Task: estimate the scalar-relativistic LDA result for a free pair of neutral helium and osmium atoms (lowest potential curve found, separated-atom asymptote set to zero) (remark: not checked against measurements; lacks spin-orbit coupling, which matters here).
Answer: interaction energy at a separation of 0.6 Å 139.6 eV, interaction energy at a separation of 0.7 Å 80.30 eV, interaction energy at a separation of 0.8 Å 47.16 eV, interaction energy at a separation of 0.9 Å 27.72 eV, interaction energy at a separation of 1 Å 16.05 eV and interaction energy at a separation of 1.1 Å 9.064 eV

Task: estimate the scalar-relativistic ωB97M-V result for a free pair of neutral copper and strontium atoms (lowest potential curve found, separated-atom asymptote set to zero) (remark: not checked against measurements).
Answer: interaction energy at a separation of 0.6 Å 995.8 eV, interaction energy at a separation of 0.7 Å 552.2 eV, interaction energy at a separation of 0.8 Å 312.3 eV, interaction energy at a separation of 0.9 Å 185.5 eV, interaction energy at a separation of 1 Å 114.8 eV and interaction energy at a separation of 1.1 Å 72.90 eV

Q: What does scalar-relativistic MP2 give for a free pair of neutral selenium and palladium atoms (lowest potential curve found, separated-atom asymptote set to zero) (remark: not checked against measurements)?
A: The interaction energy at a separation of 0.45 Å is 3239.1 eV, the interaction energy at a separation of 0.5 Å is 2300.2 eV, the interaction energy at a separation of 0.6 Å is 1246.4 eV, the interaction energy at a separation of 0.7 Å is 735.2 eV, the interaction energy at a separation of 0.8 Å is 453.1 eV and the interaction energy at a separation of 0.9 Å is 282.6 eV.

Task: estimate the scalar-relativistic MP2 result for an isolated pair of neutral He and Ni atoms (lowest electronic state found, relative to the separate atoms) (remark: not checked against measurements).
Answer: interaction energy at a separation of 0.6 Å 65.58 eV, interaction energy at a separation of 0.7 Å 37.71 eV, interaction energy at a separation of 0.8 Å 21.54 eV, interaction energy at a separation of 0.9 Å 12.14 eV, interaction energy at a separation of 1 Å 6.889 eV and interaction energy at a separation of 1.1 Å 4.207 eV

Q: What does scalar-relativistic ωB97M-V give for a free pair of neutral magnesium and calcium atoms (lowest potential curve found, separated-atom asymptote set to zero) (remark: not checked against measurements)?
A: The interaction energy at a separation of 1.5 Å is 13.85 eV, the interaction energy at a separation of 1.6 Å is 10.63 eV, the interaction energy at a separation of 1.8 Å is 6.870 eV, the interaction energy at a separation of 2 Å is 4.843 eV, the interaction energy at a separation of 2.2 Å is 3.338 eV and the interaction energy at a separation of 2.4 Å is 2.278 eV.

Q: What does scalar-relativistic LDA give for an isolated pair of neutral H and Zr atoms (lowest electronic state found, relative to the separate atoms) (remark: not checked against measurements)?
A: The interaction energy at a separation of 0.6 Å is 63.91 eV, the interaction energy at a separation of 0.7 Å is 37.94 eV, the interaction energy at a separation of 0.8 Å is 22.71 eV, the interaction energy at a separation of 0.9 Å is 13.48 eV, the interaction energy at a separation of 1 Å is 7.626 eV and the interaction energy at a separation of 1.1 Å is 3.789 eV.

Q: What does scalar-relativistic PBE0 give for a free pair of neutral zinc and tantalum atoms (lowest potential curve found, separated-atom asymptote set to zero) (remark: not checked against measurements)?
A: The interaction energy at a separation of 0.8 Å is 429.4 eV and the interaction energy at a separation of 0.9 Å is 256.4 eV.

Q: What does scalar-relativistic MP2 give for an isolated pair of neutral Mg and In atoms (lowest electronic state found, relative to the separate atoms) (remark: not checked against measurements)?
A: The interaction energy at a separation of 1.8 Å is 5.406 eV, the interaction energy at a separation of 2 Å is 2.727 eV, the interaction energy at a separation of 2.2 Å is 1.138 eV, the interaction energy at a separation of 2.4 Å is 0.304 eV, the interaction energy at a separation of 2.6 Å is -0.094 eV and the interaction energy at a separation of 2.8 Å is -0.245 eV.

Task: estimate the scalar-relativistic CCSD(T) result for a free pair of neutral silicon and gold atoms (lowest potential curve found, separated-atom asymptote set to zero) (remark: not checked against measurements).
Answer: interaction energy at a separation of 0.5 Å 1595.1 eV, interaction energy at a separation of 0.6 Å 886.7 eV, interaction energy at a separation of 0.7 Å 528.2 eV, interaction energy at a separation of 0.8 Å 327.9 eV, interaction energy at a separation of 0.9 Å 205.2 eV and interaction energy at a separation of 1 Å 127.3 eV

Task: estimate the scalar-relativistic PBE0 result for a free pair of neutral lutetium and osmium atoms (lowest potential curve found, separated-atom asymptote set to zero) (remark: not checked against measurements).
Answer: interaction energy at a separation of 0.45 Å 7148.6 eV, interaction energy at a separation of 0.5 Å 5023.5 eV, interaction energy at a separation of 0.6 Å 2545.8 eV, interaction energy at a separation of 0.7 Å 1365.1 eV, interaction energy at a separation of 0.8 Å 767.1 eV and interaction energy at a separation of 0.9 Å 441.6 eV

Task: estimate the scalar-relativistic CCSD(T) result for a free pair of neutral sulfur and yttrium atoms (lowest potential curve found, separated-atom asymptote set to zero) (remark: not checked against measurements).
Answer: interaction energy at a separation of 0.2 Å 11401.3 eV, interaction energy at a separation of 0.25 Å 6981.8 eV, interaction energy at a separation of 0.3 Å 4557.7 eV, interaction energy at a separation of 0.35 Å 3153.5 eV, interaction energy at a separation of 0.4 Å 2281.2 eV and interaction energy at a separation of 0.45 Å 1658.5 eV

Task: estimate the scalar-relativistic CCSD(T) result for a free pair of neutral neon and strontium atoms (lowest potential curve found, separated-atom asymptote set to zero) (remark: not checked against measurements).
Answer: interaction energy at a separation of 1.1 Å 47.37 eV, interaction energy at a separation of 1.2 Å 32.90 eV, interaction energy at a separation of 1.3 Å 22.80 eV, interaction energy at a separation of 1.4 Å 15.67 eV, interaction energy at a separation of 1.5 Å 10.67 eV and interaction energy at a separation of 1.6 Å 7.228 eV

Q: What does scalar-relativistic r2SCAN give for a free pair of neutral oxygen and chromium atoms (lowest potential curve found, separated-atom asymptote set to zero) (remark: not checked against measurements)?
A: The interaction energy at a separation of 0.4 Å is 816.4 eV, the interaction energy at a separation of 0.45 Å is 591.4 eV, the interaction energy at a separation of 0.5 Å is 426.2 eV, the interaction energy at a separation of 0.6 Å is 220.1 eV, the interaction energy at a separation of 0.7 Å is 116.3 eV and the interaction energy at a separation of 0.8 Å is 63.40 eV.

Q: What does scalar-relativistic PBE0 give for a free pair of neutral selenium and osmium atoms (lowest potential curve found, separated-atom asymptote set to zero) (remark: not checked against measurements)?
A: The interaction energy at a separation of 0.35 Å is 8831.8 eV, the interaction energy at a separation of 0.4 Å is 6041.3 eV, the interaction energy at a separation of 0.45 Å is 4262.1 eV, the interaction energy at a separation of 0.5 Å is 3050.8 eV, the interaction energy at a separation of 0.6 Å is 1592.9 eV and the interaction energy at a separation of 0.7 Å is 888.0 eV.

Q: What does scalar-relativistic LDA give for a free pair of neutral magnesium and bismuth atoms (lowest potential curve found, separated-atom asymptote set to zero) (remark: not checked against measurements; lacks spin-orbit coupling, which matters here)?
A: The interaction energy at a separation of 1 Å is 129.1 eV, the interaction energy at a separation of 1.1 Å is 83.70 eV, the interaction energy at a separation of 1.2 Å is 55.48 eV, the interaction energy at a separation of 1.3 Å is 37.53 eV, the interaction energy at a separation of 1.4 Å is 25.76 eV and the interaction energy at a separation of 1.5 Å is 17.69 eV.

Q: What does scalar-relativistic MP2 give for a free pair of neutral sodium and lutetium atoms (lowest potential curve found, separated-atom asymptote set to zero) (remark: not checked against measurements)?
A: The interaction energy at a separation of 0.6 Å is 613.8 eV, the interaction energy at a separation of 0.7 Å is 350.0 eV, the interaction energy at a separation of 0.8 Å is 211.8 eV, the interaction energy at a separation of 0.9 Å is 135.4 eV, the interaction energy at a separation of 1 Å is 90.01 eV and the interaction energy at a separation of 1.1 Å is 60.87 eV.

Q: What does scalar-relativistic LDA give for an isolated pair of neutral Mn and I atoms (lowest electronic state found, relative to the separate atoms) (remark: not checked against measurements)?
A: The interaction energy at a separation of 1.3 Å is 44.63 eV, the interaction energy at a separation of 1.4 Å is 28.33 eV, the interaction energy at a separation of 1.5 Å is 17.34 eV, the interaction energy at a separation of 1.6 Å is 10.04 eV, the interaction energy at a separation of 1.8 Å is 1.962 eV and the interaction energy at a separation of 2 Å is -1.471 eV.

Q: What does scalar-relativistic PBE0 give for an isolated pair of neutral Al and As atoms (lowest electronic state found, relative to the separate atoms) (remark: not checked against measurements)?
A: The interaction energy at a separation of 0.5 Å is 861.8 eV, the interaction energy at a separation of 0.6 Å is 500.1 eV, the interaction energy at a separation of 0.7 Å is 288.1 eV, the interaction energy at a separation of 0.8 Å is 170.9 eV, the interaction energy at a separation of 0.9 Å is 106.2 eV and the interaction energy at a separation of 1 Å is 68.75 eV.

Q: What does scalar-relativistic LDA give for a free pair of neutral manganese and silver atoms (lowest potential curve found, separated-atom asymptote set to zero) (remark: not checked against measurements)?
A: The interaction energy at a separation of 1.2 Å is 51.25 eV, the interaction energy at a separation of 1.3 Å is 33.18 eV, the interaction energy at a separation of 1.4 Å is 21.05 eV, the interaction energy at a separation of 1.5 Å is 13.28 eV, the interaction energy at a separation of 1.6 Å is 7.979 eV and the interaction energy at a separation of 1.8 Å is 2.020 eV.

Q: What does scalar-relativistic PBE0 give for a free pair of neutral sodium and titanium atoms (lowest potential curve found, separated-atom asymptote set to zero) (remark: not checked against measurements)?
A: The interaction energy at a separation of 1.5 Å is 7.611 eV, the interaction energy at a separation of 1.6 Å is 5.197 eV, the interaction energy at a separation of 1.8 Å is 2.516 eV, the interaction energy at a separation of 2 Å is 1.159 eV, the interaction energy at a separation of 2.2 Å is 0.370 eV and the interaction energy at a separation of 2.4 Å is -0.108 eV.

Q: What does scalar-relativistic MP2 give for a free pair of neutral vanadium and germanium atoms (lowest potential curve found, separated-atom asymptote set to zero) (remark: not checked against measurements)?
A: The interaction energy at a separation of 0.25 Å is 7940.5 eV, the interaction energy at a separation of 0.3 Å is 5153.4 eV, the interaction energy at a separation of 0.35 Å is 3540.4 eV, the interaction energy at a separation of 0.4 Å is 2509.6 eV, the interaction energy at a separation of 0.45 Å is 1739.7 eV and the interaction energy at a separation of 0.5 Å is 1231.9 eV.

Task: estimate the scalar-relativistic r2SCAN result for an isolated pair of neutral Be and Ni atoms (lowest electronic state found, relative to the separate atoms) (remark: not checked against measurements).
Answer: interaction energy at a separation of 0.35 Å 635.2 eV, interaction energy at a separation of 0.4 Å 450.9 eV, interaction energy at a separation of 0.45 Å 329.8 eV, interaction energy at a separation of 0.5 Å 245.0 eV, interaction energy at a separation of 0.6 Å 136.4 eV and interaction energy at a separation of 0.7 Å 76.19 eV

Q: What does scalar-relativistic ωB97M-V give for an isolated pair of neutral V and As atoms (lowest electronic state found, relative to the separate atoms) (remark: not checked against measurements)?
A: The interaction energy at a separation of 0.6 Å is 697.1 eV, the interaction energy at a separation of 0.7 Å is 419.8 eV, the interaction energy at a separation of 0.8 Å is 264.5 eV, the interaction energy at a separation of 0.9 Å is 168.1 eV, the interaction energy at a separation of 1 Å is 106.8 eV and the interaction energy at a separation of 1.1 Å is 67.63 eV.

Task: estimate the scalar-relativistic r2SCAN result for a free pair of neutral iron and mercury atoms (lowest potential curve found, separated-atom asymptote set to zero) (remark: not checked against measurements).
Answer: interaction energy at a separation of 2.4 Å -0.080 eV and interaction energy at a separation of 2.6 Å -0.238 eV